DFT results

We ran WC on KTaN$_2$ [No. 122] and found that its E$_{form}$ is -1.22 eV atom⁻¹.